Calculated properties

When Ga6HfMn6 in P6/mmm, #191 is calculated with PBE, the density of states within about 0.4 eV of the Fermi level is 0.921 states/eV per atom, the spin polarisation near the Fermi level is 40.04 % and the largest spin moment on one atom is 1.357 μB. We ran B3LYP on 4H-germanium in P63/mmc, #194 (+1% biaxial strain in the (0001) plane) (remark: doubtful: the step to a band edge, which was taken from another method's bands, may not hold here) and found that its theoretical band gap is 0.2 eV. We ran HSE06 on HfLaLiO6Ti in F-43m, #216 (at 5 GPa) and found that its theoretical band gap is 3.9 eV. When GePd2Si in P21/m, #11 is calculated with PBEsol, the formation energy is -0.6 eV/atom.